Mg on In's site next to Ti on In's site in bixbyite In2O3 (Ia-3) (charge +1, spin 1/2, on the In site with 6 O at a mean 2.18 Å and the In site with 6 O at a mean 2.19 Å, about C1 symmetry, nucleus: In with 5 O at 2.10 to 2.20 Å, 2.63 Å from the atom with the most spin) was studied in r2SCAN on HSE06 geometries (remark: a lower, rearranged state exists), where its CQ(¹¹⁵In) equals 161 MHz and its N↑ − N↓ in the atom's Voronoi cell equals -0.002 electrons.